The (11-20) surface plane of Ba2 Cl1 P1 (space group R-3m, no. 166) (thickness t = 9.1 Å) was studied in LDA, where its γ_surf equals 0.68 J m⁻². Within r²SCAN+D3(BJ), a neutral vacant hafnium site (next to 3 Se and 3 Te) in Hf1 Se3 Ta1 Te1 (space group Pm, no. 6) (24 atoms per supercell, pure elements as reference) is found to have a defect formation energy of 3.93 eV. Within r²SCAN+rVV10, C1 N3 Nb6 Si2 (space group Amm2, no. 38) (remark: doubtful: it includes the strain energy of another functional's geometry) is found to have a mixing energy relative to Nb₂CN and Nb₂SiN in the Amm2 structure of 153.2 meV per atom. The (100) surface of LiSiNO (space group Pca21) (5.2 Å film) was studied in HSE06@PBE, where its calculated energy gap equals 4.81 eV. The (110) surface plane of Au4 V1 (space group I4/m, no. 87) (thickness t = 4.5 Å) was studied in PBEsol, where its WF equals 5.02 eV. RuRh5 (space group C2/m) was studied in PET-OMat-S (machine-learned potential), where its formation enthalpy equals 0.01 eV/atom. Within r²SCAN+D4, an ultrathin sheet of Bi2 In1 Sb3 Te9 (space group Cm, no. 8) (2 monolayers) (remark: doubtful) is found to have a conduction band minimum below the vacuum level of 4.82 eV. Within PET-OMAD-S (machine-learned potential), neutral niobium on the tantalum site in Nb1 P4 Ta1 (space group Cm, no. 8) (36 atoms per supercell, pure elements as reference) is found to have a defect formation energy of -0.02 eV. Within PBE, Mo1 Si4 Ti3 (space group Pmmm, no. 47) (biaxially strained by -1.5% in the ordered crystal's own (010) plane) is found to have a density of states within about 0.4 eV of the Fermi energy of 0.602 states/eV per atom. Within r²SCAN+SOC, Nb1 Si4 W2 Zr1 (space group Pm, no. 6) (remark: doubtful: it includes the strain energy of another functional's geometry) is found to have a formation enthalpy of -0.33 eV/atom. A neutral vacant boron site (site 12 of 12) in As1 B6 Ga1 (space group C2, no. 5) (32 atoms per supercell, pure elements as reference) was studied in r²SCAN+rVV10 (remark: doubtful: it includes the strain energy of another functional's geometry), where its defect formation energy equals 3.00 eV. Within LDA, a zinc atom occupying a silicon lattice site (site 2 of 3) in Ge1 Pt4 Si3 (space group Pm, no. 6) (1-in-12 replacement) is found to have a density of states within about 0.4 eV of the Fermi energy of 0.246 states/eV per atom.